| Crystal | Space group | Functional | Remark | Enthalpy of mixing ΔH_mix from the I41/a end members MgAu2Se4 and MgAu2S4 [meV per atom] |
|---|---|---|---|---|
| Mg2Au4Se3S5 | P1 | WC | - | 5.409 |
| Mg2Au4Se5S3 | P1 | LDA | doubtful: it includes the strain energy of another functional's geometry | 4.344 |